crystal; space group; method; D(E_F) [per eV per atom]
HfPtGa; P-62m; r2SCAN; 0.18
CrNi2Zn; P4/mmm; r2SCAN; 0.68
CoHf3Si3; C2/m, No. 12; r2SCAN; 0.35
Pd6NiTa2; P42/mnm, No. 136; r2SCAN; 0.48
Pt4Mg3Ge4; Immm, No. 71; r2SCAN; 0.29
AgSn2SeS3; R-3m; r²SCAN+rVV10; 0.43
RhAc2Si3; Fmmm, No. 69; r2SCAN; 0.28
IrDySi; Pnma, No. 62; r2SCAN; 0.34
Cu6ZrSc; Pmm2, No. 25; r2SCAN; 0.47
Al2AuAgCa; Imm2, No. 44; r2SCAN; 0.45
Ga4Cu3NiY2; P-4m2, No. 115; r2SCAN; 0.48
Zn2AcSr; Fm-3m, No. 225; r2SCAN; 0.56
AlRuSc2; Fm-3m, No. 225; r2SCAN; 0.54
Ga4MgSr5; P4/mmm, No. 123; r2SCAN; 0.58
ordered Ba0.5Sr0.5Ag5; Pmmm, No. 47; r2SCAN; 0.40
Ru4Si3; Pnma, No. 62; r2SCAN; 0.39
SnScBa2Se5; Cmc21, No. 36; r²SCAN+rVV10; 0.34
NiPtCu; Imm2; r2SCAN; 0.73
Sn2In6Sr; P-3m1, No. 164; r2SCAN; 0.35
BiNbTi6; Amm2, No. 38; r2SCAN; 0.97
Cu6Mg5Sc; Cmmm, No. 65; r2SCAN; 0.36
BiSb3; R-3m, No. 166; r²SCAN+rVV10; 0.075
Pt3Ca5; I4/mcm, No. 140; r2SCAN; 0.40
MnSn2S4; Cmmm; r2SCAN; 0.45